* TaNbO5 (Cc): HSE unit-cell edge length a 8.275 Å, cell length b 6.433 Å, lattice constant c 7.797 Å
* KAuS3 (C2/c): r²SCAN unit-cell edge length a 6.405 Å, cell length b 12.03 Å, lattice constant c 7.219 Å
* Y2Rh3Au (R-3m), Pd substituting for Au, site fraction 1/4: r²SCAN unit-cell edge length a 5.377 Å, lattice constant c 13.04 Å, ⟨d⟩ from the doped site to its 6 NNs 2.650 Å, ΔV/V (per-atom volumes) -0.633 %
* Co2PtNi8 (C2/m): r²SCAN unit-cell edge length a 12.81 Å, cell length b 3.510 Å, lattice constant c 5.584 Å, calculated density 10.70 g/cm^3, average nearest-neighbour interatomic distance 2.439 Å, cell angle beta (conventional cell) 104.8 °
* Cd4S3Se (Pmn21): HSE unit-cell edge length a 8.428 Å, cell length b 7.297 Å, lattice constant c 6.851 Å, calculated density 4.925 g/cm^3, average nearest-neighbour interatomic distance 2.561 Å, smallest interatomic separation 2.545 Å
* Hf5Si3 (P-31m), La substituting for Hf (15-fold site), 1 in 30: r²SCAN unit-cell edge length a 7.891 Å, lattice constant c 5.515 Å, ⟨d⟩ from the doped site to its 15 NNs 3.281 Å, ΔV/V (per-atom volumes) 1.638 %
* 6R-tantalum(IV) sulfide, Nb substituting for Ta (site 2 of 2), with 25% niobium: r2SCAN+D3(BJ) unit-cell edge length a 3.343 Å, lattice constant c 35.70 Å, ⟨d⟩ from the doped site to its 6 NNs 2.474 Å, ΔV/V (per-atom volumes) -0.054 %
* Cu2HgSiS2Te2 (C2), Pb substituting for Cu, 1 in 8: r²SCAN unit-cell edge length a 12.35 Å, cell length b 5.995 Å, lattice constant c 5.879 Å, ⟨d⟩ from the doped site to its 4 NNs 2.951 Å, ΔV/V (per-atom volumes) 4.184 %
* La6PtSe3S2 (P-1): r²SCAN unit-cell edge length a 4.206 Å, cell length b 8.598 Å, lattice constant c 9.661 Å
* lithium zinc phosphate (LiZnPO4) (I-4): HSE unit-cell edge length a 4.741 Å, lattice constant c 7.458 Å, calculated density 3.314 g/cm^3, average nearest-neighbour interatomic distance 1.665 Å, smallest interatomic separation 1.536 Å
* Ti2WCo3Ge3 (Amm2): GGA-PBEsol unit-cell edge length a 3.668 Å, cell length b 10.46 Å, lattice constant c 6.182 Å, calculated density 9.437 g/cm^3, average nearest-neighbour interatomic distance 2.419 Å, smallest interatomic separation 2.328 Å
* TiSn3S2Se6 (P3m1), Al substituting for Ti, 1 in 4: r2SCAN+D3(BJ) unit-cell edge length a 3.731 Å, lattice constant c 24.24 Å, ⟨d⟩ from the doped site to its 6 NNs 2.574 Å, ΔV/V (per-atom volumes) -0.321 %
* Sr5Al6 (P-6m2): r²SCAN unit-cell edge length a 5.832 Å, lattice constant c 10.81 Å
* WMoPt2 (Pm): r²SCAN unit-cell edge length a 5.600 Å, cell length b 4.482 Å, lattice constant c 5.600 Å
* ScMo3Fe8 (P3m1): r²SCAN (remark: doubtful) unit-cell edge length a 4.844 Å, lattice constant c 7.886 Å
* perovskite YGaO3: HSE unit-cell edge length a 5.535 Å, cell length b 7.546 Å, lattice constant c 5.252 Å, calculated density 6.258 g/cm^3, average nearest-neighbour interatomic distance 2.031 Å, mean nearest-neighbour (NN) distance of gallium for a coordination number of 6 1.991 Å
* CsCl-type iron monosilicide, Ni substituting for Fe, site fraction 1/16: r²SCAN unit-cell edge length a 2.734 Å, ⟨d⟩ from the doped site to its 8 NNs 2.390 Å, ΔV/V (per-atom volumes) 0.727 %
* Ti3Ru2Fe (P4/mmm): r²SCAN unit-cell edge length a 3.034 Å, lattice constant c 9.080 Å
* Sc2FeRh5B2 (P4/mbm), Cu substituting for Rh (14-fold site), site fraction 1/20: GGA-PBEsol unit-cell edge length a 9.142 Å, lattice constant c 3.062 Å, ⟨d⟩ from the doped site to its 2 NNs 2.180 Å, ΔV/V (per-atom volumes) -0.272 %
* ordered TiCl1.5I1.5 (Amm2): r2SCAN+D3(BJ) (remark: doubtful: the cell's symmetry or starting geometry may have kept it from a lower structure) unit-cell edge length a 5.999 Å, cell length b 11.77 Å, lattice constant c 6.981 Å
* TaW4Si10 (I4/mmm): r²SCAN unit-cell edge length a 3.220 Å, lattice constant c 39.40 Å
* monoclinic indium germanate, Se substituting for In, site fraction 1/6: GGA-PBEsol unit-cell edge length a 6.681 Å, cell length b 8.911 Å, lattice constant c 4.921 Å, ΔV/V (per-atom volumes) 0.436 %
* Al2TeSe4 (I4/m), P substituting for Se, site fraction 1/16: r²SCAN unit-cell edge length a 7.682 Å, lattice constant c 6.342 Å, ⟨d⟩ from the doped site to its 2 NNs 2.385 Å, ΔV/V (per-atom volumes) -0.479 %
* Nb3S4 (P63/m), Ga substituting for Nb, site fraction 1/12: r²SCAN unit-cell edge length a 9.624 Å, lattice constant c 3.433 Å, ⟨d⟩ from the doped site to its 8 NNs 2.718 Å, ΔV/V (per-atom volumes) 1.833 %
* Sc4AsSe4 (I4/m): r²SCAN unit-cell edge length a 8.590 Å, lattice constant c 5.478 Å, calculated density 4.689 g/cm^3, average nearest-neighbour interatomic distance 2.656 Å, mean nearest-neighbour (NN) distance of selenium for a coordination number of 5 2.744 Å
* Ca4Rh4In15Sn (Amm2): r²SCAN unit-cell edge length a 8.666 Å, cell length b 8.599 Å, lattice constant c 14.86 Å
* Nb6MoCr (I4/mmm), Cu substituting for Cr, site fraction 1/4: r²SCAN unit-cell edge length a 4.552 Å, lattice constant c 13.05 Å, ⟨d⟩ from the doped site to its 8 NNs 2.795 Å, ΔV/V (per-atom volumes) 0.274 %
* LiLa2FeO6 (R-3), Au substituting for Fe, site fraction 1/4: r²SCAN (remark: not the ground state) unit-cell edge length a 5.498 Å, lattice constant c 13.17 Å, ⟨d⟩ from the doped site to its 6 NNs 1.977 Å, ΔV/V (per-atom volumes) 2.538 %
* CuIrGeS4 (Imma): r²SCAN unit-cell edge length a 6.985 Å, cell length b 7.116 Å, lattice constant c 9.800 Å
* YBiO3 (C2/c), Sn substituting for Bi, site fraction 1/8: r²SCAN unit-cell edge length a 10.40 Å, cell length b 6.201 Å, lattice constant c 10.63 Å, ⟨d⟩ from the doped site to its 3 NNs 2.064 Å, ΔV/V (per-atom volumes) -0.969 %
* Sc2AsSe (P63/mmc): r²SCAN unit-cell edge length a 3.843 Å, lattice constant c 12.90 Å
* U2N3 (P-3m1), W substituting for U, 1 in 12: GGA-PBEsol unit-cell edge length a 3.640 Å, lattice constant c 5.731 Å, ⟨d⟩ from the doped site to its 7 NNs 2.427 Å, ΔV/V (per-atom volumes) 0.044 %